Calculated properties

| Compound | Symmetry | Case | Functional | Remark | Result |
|---|---|---|---|---|---|
| monoclinic HfO2(010) between Mo(110) electrodes | - | O atom (bonded to 1 Al at 1.93 Å, 2 Hf at 2.10 to 2.16 Å and 1 Mo at 2.33 Å; bonded to the added Al; 1.6 Å into the monoclinic HfO2(010) from the electrode's outer plane) at Al on Mo's site (in the electrode's outer plane) in a stack | r2SCAN ΔSCF | atoms' shifts narrowly missed their lab check; one small model of the interface; the shift's zero is unsure by a few tenths of an eV | core-level O 1s binding-energy shift (relative to the mean line 3 to 5.5 Å from the metal in the monoclinic HfO2(010) without the defect) -0.16 eV |
| amorphous indium-zinc oxide (1:2 In:Zn) | - | O atom (neighbours Zn at 2.00 Å (which has 4 O), Zn at 2.01 Å (4 O), Zn at 2.06 Å (4 O), In at 2.06 Å (4 O); 2.26 Å from the defect) at an O vacancy (charge +2; the missing O was bonded to 2 In and 2 Zn; nearest metals Zn at 2.2 Å, In at 2.5 Å, In at 2.6 Å, Zn at 2.7 Å and Zn at 3.1 Å) | r2SCAN ΔSCF | not checked against measurements; a learned potential made the glass; without the cell's charged background, about 0.2 eV higher per unit of positive charge | core-level O 1s binding-energy shift (relative to its element's mean in the defect-free film) 0.65 eV |
| amorphous multicomponent oxide with In, Ga and Zn cations in a mole ratio of 3:1:1 | - | O atom (neighbours Ga at 1.91 Å (which has 4 O), Zn at 2.05 Å (4 O), In at 2.27 Å (5 O), In at 2.32 Å (5 O); 2.73 Å from the defect) at an O vacancy (charge 0; the missing O was bonded to 3 In; nearest metals In at 1.7 Å, In at 1.9 Å, In at 2.0 Å, In at 3.6 Å and Zn at 3.7 Å) | HSE06 ΔSCF on r2SCAN geometries | not checked against measurements; a learned potential made the glass | core-level O 1s binding-energy shift (relative to its element's mean in the defect-free film) 0.21 eV |
| film of HfO2 on SiO2-covered Si(001) | - | O atom (bonded to 3 Hf at 2.02 to 2.35 Å; 1.8 Å from the defect's centre; 4.9 Å into the amorphous HfO2 from the SiO2/HfO2 interface nearest the channel's lower face) at an O vacancy (charge +2; 4.5 Å into the amorphous HfO2 from the SiO2/HfO2 interface nearest the channel's upper face) in a stack | HSE06 ΔSCF | atoms' shifts narrowly missed their lab check; one small model of the interface; includes a wider rearrangement of the stack; a final state kept from drawing electrons into an empty level | core-level O 1s binding-energy shift (relative to the same atom without the defect) 0.25 eV |
| W(110)–amorphous HfO2–W(110) junction with O added at an areal density of 6.2 nm⁻² | - | added O atom (bonded to 3 W at 2.11 to 2.26 Å and 2 Hf at 2.41 to 2.43 Å; 1.4 Å outside the electrode's outer plane) at interstitial O (1.4 Å outside the electrode's outer plane) in a stack | r2SCAN ΔSCF | atoms' shifts narrowly missed their lab check; one small model of the interface; the stack has a lower, rebuilt form; the shift's zero is unsure by a few tenths of an eV | core-level O 1s binding-energy shift (relative to the mean line 3 to 5.5 Å from the metal in the amorphous HfO2 without the defect) -0.03 eV |
| rhombohedral LaAlO3 | - | Mg–H complex (Mg(Al)–H(i)), charge 0, atom: O with 1 Al at 1.84 Å, 1 Mg at 2.00 Å and 4 La at 2.54 to 2.87 Å, 2.0 Å from the defect | PBEsol ΔSCF on r2SCAN geometries | such values missed their lab check | core-level O 1s binding-energy shift (relative to the perfect crystal) -0.39 eV |
| beta-Ga2O3 | C2/m | Li on Ga's site next to S on O's site, charge +2, on the Ga site with 6 O at 1.94 to 2.07 Å and the O site with 4 Ga at 1.87 to 2.07 Å, atom: O with 1 S at 1.60 Å and 1 Ga at 1.92 Å, 1.6 Å from the defect | HSE06 ΔSCF on r2SCAN geometries | such values missed their lab check | core-level O 1s binding-energy shift (relative to the same site in the perfect crystal) 2.60 eV; core-level O 1s binding-energy shift (relative to the mean over O's sites in the perfect crystal) 2.37 eV |
| amorphous multicomponent oxide with In, Ga and Zn cations in a mole ratio of 2:3:1 | - | O atom (of those within 4 Å) whose 1s level changes most at an O vacancy holding one H (charge +1) | r2SCAN ΔSCF | not checked against measurements; a learned potential made the glass; without the cell's charged background, about 0.2 eV higher per unit of positive charge; some sites include a lasting rearrangement of the glass | core-level O 1s binding-energy shift (relative to its element's mean in the defect-free film, mean over the 5 sites where it's bonded to 1 In and 2 Ga) 0.35 eV; core-level O 1s binding-energy shift (relative to its element's mean in the defect-free film, mean over the 4 sites where it's bonded to 1 In, 1 Ga and 1 Zn) -0.17 eV |
| (0001)-oriented hexagonal La2O3 with a hydroxylated surface carrying 10.0 OH sites per nm² | - | surface O atom (bonded to 2 La, and to Zr of the adsorbate; 0.2 Å below the adsorbate-free surface's top heavy atom; one of 2 alike) beside the adsorbed product of the step O-H* + O-Zr(NEtMe)3* → (O)2Zr(NEtMe)2* + HNEtMe (earlier: Zr(NEtMe)4 binds at O-H and loses NEtMe as HNEtMe), adsorption density 0.83 nm⁻² | HSE06 ΔSCF on r2SCAN+rVV10 geometries | its lab check passed, but had no case like this; one of several forms of this termination; the surface is metastable, as it has a lower form; the substrate's O line converged slowly; the product may have lower forms; a little less sure, as it converged slowly | core-level O 1s binding-energy shift (relative to the substrate's own line) 0.38 eV |
| SiO2/Si(110) stack | - | added O atom (bonded to 1 H at 0.96 Å and 1 Si at 1.63 Å with an angle of 113°; 1.9 Å into the amorphous SiO2 from the interface) at a Si dangling bond (backed by two O and one Si) with added OH (charge 0; 1.6 Å into the amorphous SiO2 from the interface) in a stack | r2SCAN ΔSCF on HSE06 geometries | atoms' shifts narrowly missed their lab check; one small model of the interface | core-level O 1s binding-energy shift (relative to the mean line inside the amorphous SiO2 without the defect) -0.56 eV |
| fluorinated (001)-oriented m-HfO2 slab with 7.6 bridge-bonded F atoms per nm² | - | O atom (bonded to H and C; donating an H bond to O) of intact adsorbed acetic acid, adsorption density 0.95 nm⁻² | PBEsol ΔSCF on r2SCAN+rVV10 geometries | not checked against measurements; one of several forms of this termination; the surface is metastable, as it has a lower form | core-level O 1s binding-energy shift (relative to O bonded to H and C in gaseous AcOH) -0.92 eV |
| Al2O3 on SiO2 (both amorphous) | - | O atom (bonded to 2 Si at 1.57 to 1.78 Å with an angle of 152°; 2.3 Å from the defect's centre; 5.6 Å into the amorphous SiO2 from the interface) at interstitial H (charge -1; 4.5 Å into the amorphous SiO2 from the interface) in a stack | PBEsol ΔSCF on HSE06 geometries | atoms' shifts narrowly missed their lab check; one small model of the interface | core-level O 1s binding-energy shift (relative to the same atom without the defect) -2.57 eV; initial-state part of the O 1s shift (relative to the same atom without the defect) -2.32 eV; final-state (screening) part of the O 1s shift (relative to the same atom without the defect) -0.25 eV |
| α-cristobalite SiO2 (101) with silanol number α_OH = 4.9 nm⁻² (single silanols) | - | O atom (in C8H19HfN2O2; bonded to C and Hf; one of 2 alike) of the adsorbed product of the step O-Hf(NEtMe)3* + AcOH → O-Hf(NEtMe)2(OAc)* + HNEtMe (earlier: Hf(NEtMe)4 binds at O-H and loses NEtMe as HNEtMe), adsorption density 0.61 nm⁻² | r2SCAN ΔSCF on r2SCAN+rVV10 geometries | not checked against measurements; the product may have lower forms | core-level O 1s binding-energy shift (relative to O bonded to C in gaseous AcOH) -0.54 eV; initial-state part of the O 1s shift (relative to O bonded to C in gaseous AcOH) 0.81 eV; final-state (screening) part of the O 1s shift (relative to O bonded to C in gaseous AcOH) -1.35 eV |
| HfO2 on InGaZn4O7 (both amorphous) | - | O atom (bonded to 1 H at 0.98 Å, 1 Ga at 1.99 Å and 1 In at 2.18 Å; bonded to the added H; 5.4 Å into the amorphous InGaZn4O7 from the interface) at Si on Zn's site with added H (charge +3; 3.7 Å into the amorphous InGaZn4O7 from the interface) in a stack | r2SCAN ΔSCF on HSE06 geometries | atoms' shifts narrowly missed their lab check; one small model of the interface; includes a wider rearrangement of the stack | core-level O 1s binding-energy shift (relative to the same atom without the defect) 2.51 eV |
| amorphous multicomponent oxide with In, Ga and Zn cations in a mole ratio of 1:1:2 | - | O atom (of those within 4 Å) whose 1s level changes most at an O vacancy (charge 0) | LAK ΔSCF on r2SCAN geometries | not checked against measurements; a learned potential made the glass; some sites may ionize in a larger cell; some sites aren't minima in HSE06; some sites include a lasting rearrangement of the glass | core-level O 1s binding-energy shift (relative to its element's mean in the defect-free film, mean over the 3 sites where it's bonded to 1 In, 1 Ga and 1 Zn) -0.16 eV; core-level O 1s binding-energy shift (relative to its element's mean in the defect-free film, mean over the 7 sites where it's bonded to 1 In, 1 Ga and 2 Zn) 0.04 eV |
| HfO2 on In3GaZn2O8 (both amorphous) | - | O atom (bonded to 1 H at 0.96 Å, 1 Zn at 2.04 Å, 1 Hf at 2.16 Å and 1 In at 2.28 Å; bonded to the added H; 1.2 Å into the amorphous In3GaZn2O8 from the interface) at an O vacancy with added NH (charge +2; 0.4 Å into the amorphous In3GaZn2O8 from the interface) in a stack | HSE06 ΔSCF | atoms' shifts narrowly missed their lab check; one small model of the interface; includes a wider rearrangement of the stack; the passivant doesn't stay bonded at the defect; a lower structure may be missing | core-level O 1s binding-energy shift (relative to the mean line inside the amorphous In3GaZn2O8 without the defect) 1.89 eV |
| a-Al2O3 on (-201)-oriented β-Ga2O3 | - | O atom (bonded to 2 Al at 1.76 to 1.78 Å with an angle of 127°; 4.8 Å from the defect's centre; 1.0 Å into the amorphous Al2O3 from the interface) at an O vacancy (charge 0; 1.0 Å into the amorphous Al2O3 from the interface) in a stack | HSE06 ΔSCF | atoms' shifts narrowly missed their lab check; one small model of the interface; the glass has partly ordered; includes this model's interface dipole | core-level O 1s binding-energy shift (relative to the mean line inside the β-Ga2O3 without the defect) -0.16 eV |
| HfO2 on Al2O3 (both amorphous) | - | O atom (bonded to 2 Hf at 1.93 to 1.96 Å with an angle of 151°; 4.8 Å from the defect's centre; 4.7 Å into the amorphous HfO2 from the interface) at an O vacancy (charge 0; 0.5 Å into the amorphous HfO2 from the interface) in a stack | r2SCAN ΔSCF on HSE06 geometries | atoms' shifts narrowly missed their lab check; one small model of the interface | core-level O 1s binding-energy shift (relative to the same atom without the defect) 0.16 eV |
| HfO2 on InGa3Zn2O8 (both amorphous) | - | O atom (bonded to 1 H at 0.97 Å and 2 Ga at 1.83 to 1.99 Å; bonded to the added H; 3.1 Å into the amorphous InGa3Zn2O8 from the interface) at Sn on Ga's site with added H (charge +2; 2.3 Å into the amorphous InGa3Zn2O8 from the interface) in a stack | HSE06 ΔSCF | atoms' shifts narrowly missed their lab check; one small model of the interface; includes a wider rearrangement of the stack; atoms move off their sites | core-level O 1s binding-energy shift (relative to the mean line inside the amorphous InGa3Zn2O8 without the defect) 1.40 eV |
| alpha-quartz GeO2 | P3121 | F on O's site next to a vacancy of O, charge -1, atom: O with 2 Ge at 1.73 to 1.82 Å, 2.8 Å from the defect | HSE06 ΔSCF on r2SCAN geometries | such values missed their lab check | core-level O 1s binding-energy shift (relative to the perfect crystal) -1.32 eV |
| amorphous In-Zn oxide (In:Zn = 1:3) | - | O atom (neighbours Zn at 1.95 Å (which has 4 O), Zn at 2.14 Å (5 O), In at 2.24 Å (5 O), In at 2.27 Å (6 O)), defect-free, quenched sample 6 | LAK ΔSCF on r2SCAN geometries | not checked against measurements; a learned potential made the glass | core-level O 1s binding-energy shift (relative to its element's mean in the defect-free film) -0.01 eV |
| ZrO2 on SiO2 (both amorphous) | - | O atom (bonded to 3 Zr at 1.97 to 2.17 Å; 3.3 Å from the defect's centre; 1.5 Å into the amorphous ZrO2 from the interface) at an O vacancy (charge 0; 2.8 Å into the amorphous ZrO2 from the interface) in a stack | HSE06 ΔSCF | atoms' shifts narrowly missed their lab check; one small model of the interface; includes a wider rearrangement of the stack; atoms move off their sites | core-level O 1s binding-energy shift (relative to the same atom without the defect) 0.53 eV |
| zircon-type HfSiO4 | - | La–Ti complex (La(Hf)–Ti(Hf)), charge -1, atom: O with 1 Si at 1.58 Å, 1 Hf at 1.98 Å and 1 Ti at 2.69 Å, 2.7 Å from the defect | PBEsol ΔSCF on r2SCAN geometries | such values missed their lab check | core-level O 1s binding-energy shift (relative to the perfect crystal) -0.91 eV |
| amorphous Ga-Zn oxide (Ga:Zn = 1:1) | - | O atom (of those within 4 Å) whose 1s level changes most at an O vacancy holding one H (charge -1; with two electrons trapped on metals) | r2SCAN ΔSCF | not checked against measurements; a learned potential made the glass; without the cell's charged background, about 0.2 eV higher per unit of positive charge; some sites may ionize in a larger cell; some sites aren't minima in HSE06; some sites include a lasting rearrangement of the glass | core-level O 1s binding-energy shift (relative to its element's mean in the defect-free film, mean over 27 sites) -0.36 eV; core-level O 1s binding-energy shift (relative to its element's mean in the defect-free film, lowest of 27 sites) -1.22 eV; core-level O 1s binding-energy shift (relative to its element's mean in the defect-free film, highest of 27 sites) 0.35 eV; core-level O 1s binding-energy shift (relative to its element's mean in the defect-free film, mean over the 11 sites where it's bonded to 2 Ga and 1 Zn) -0.28 eV; core-level O 1s binding-energy shift (relative to its element's mean in the defect-free film, mean over the 3 sites where it's bonded to 2 Ga and 2 Zn) -0.16 eV; core-level O 1s binding-energy shift (relative to its element's mean in the defect-free film, mean over the 3 sites where it's bonded to 3 Ga) -0.33 eV |
| amorphous In-Zn oxide (In:Zn = 1:1) | - | O atom (neighbours Zn at 2.04 Å (which has 3 O), In at 2.10 Å (6 O), In at 2.15 Å (5 O); 2.36 Å from the defect) at an O vacancy with one H 2.2 Å away (charge -1; as H on metal; the missing O was bonded to 2 In and 1 Zn; the metals nearest to the vacant site are Zn at 1.7 Å, In at 1.7 Å, In at 1.9 Å, Zn at 3.1 Å and Zn at 3.5 Å) | LAK ΔSCF on r2SCAN geometries | not checked against measurements; a learned potential made the glass; it may ionize in a larger cell; metals trap two of the electrons, and in HSE06 such forms are almost never as stable as charge +1; without the cell's charged background, about 0.2 eV higher per unit of positive charge | core-level O 1s binding-energy shift (relative to its element's mean in the defect-free film) -0.60 eV |
| amorphous Al2O3 on amorphous InGaZnO4 | - | O atom (bonded to 1 Ga at 1.89 Å and 2 In at 2.06 to 2.12 Å; 4.4 Å from the defect's centre; 4.4 Å into the amorphous InGaZnO4 from the interface) at C on O's site with added H (charge +5; 2.7 Å into the amorphous InGaZnO4 from the interface) in a stack | r2SCAN ΔSCF on HSE06 geometries | atoms' shifts narrowly missed their lab check; one small model of the interface; includes a wider rearrangement of the stack; atoms move off their sites | core-level O 1s binding-energy shift (relative to the mean line inside the amorphous InGaZnO4 without the defect) 0.28 eV |
| amorphous multicomponent oxide with In, Ga and Zn cations in a mole ratio of 2:1:1 | - | O atom (neighbours In at 2.05 Å (which has 5 O), In at 2.09 Å (6 O), In at 2.19 Å (6 O); 2.94 Å from the defect) at an O vacancy (charge 0; the missing O was bonded to 1 In, 2 Ga and 1 Zn; nearest metals Ga at 1.6 Å, Ga at 1.6 Å, In at 2.2 Å, Zn at 2.4 Å and In at 3.7 Å) | HSE06 ΔSCF on r2SCAN geometries | not checked against measurements; a learned potential made the glass | core-level O 1s binding-energy shift (relative to its element's mean in the defect-free film) -0.12 eV |
| fluorinated wurtzite ZnO(10-10), with 11.9 F per nm² | - | O atom (bonded to C, and to Zn of the surface) of intact adsorbed HCOOH, coverage 0.75 per nm² | PBEsol ΔSCF on r2SCAN+rVV10 geometries | not checked against measurements; the surface is metastable, as it has a lower form; at best metastable, as a reacted form is lower | core-level O 1s binding-energy shift (relative to O bonded to C in gaseous HCOOH) 0.13 eV |
| Al2O3 on the In-terminated (001) face of InP | - | O atom (bonded to 2 Al at 1.78 to 1.81 Å and 1 In at 2.15 Å; 4.8 Å from the defect's centre; 1.2 Å into the amorphous Al2O3 from the interface) at an In dangling bond (backed by two P and one O) (charge +1; 0.9 Å into the InP from the interface) in a stack | HSE06 ΔSCF | atoms' shifts narrowly missed their lab check; one small model of the interface; includes a wider rearrangement of the stack | core-level O 1s binding-energy shift (relative to the same atom without the defect) 0.73 eV |
| Al2O3 on In3GaZn2O8 (both amorphous) | - | O atom (bonded to 1 H at 1.00 Å, 2 In at 2.18 to 2.30 Å and 1 Al at 2.23 Å; bonded to the added H and Al; 6.7 Å into the amorphous In3GaZn2O8 from the interface) at Al on In's site with added H (charge +1; 6.9 Å into the amorphous In3GaZn2O8 from the interface) in a stack | HSE06 ΔSCF | atoms' shifts narrowly missed their lab check; one small model of the interface | core-level O 1s binding-energy shift (relative to the mean line inside the amorphous In3GaZn2O8 without the defect) 1.56 eV |
| amorphous multicomponent oxide with In, Ga and Zn cations in a mole ratio of 5:1:3 | - | O atom (neighbours Ga at 1.90 Å (which has 4 O), Zn at 1.91 Å (4 O), In at 2.13 Å (6 O), Ga at 2.25 Å (5 O)), defect-free quenched configuration #6 | LAK ΔSCF on r2SCAN geometries | not checked against measurements; a learned potential made the glass | core-level O 1s binding-energy shift (relative to its element's mean in the defect-free film) 0.01 eV |
| hydroxylated (111)-oriented slab of bixbyite In2O3 with 3.4 bridged OH groups per nm² | - | O atom (in C2H6InO3; bonded to 2 O) of the adsorbed product of the step O-InMe2* + O3 → O-InMe(CH2-OOOH)* (earlier: InMe3 binds at O-H and loses Me as CH4), adsorption density 0.56 nm⁻² | HSE06 ΔSCF on r2SCAN+rVV10 geometries | not checked against measurements; the product may have lower forms; less sure, as electrons probably drifted into a level that the hole pulls down | core-level O 1s binding-energy shift (relative to O bonded to 2 O in gaseous O3) -8.16 eV |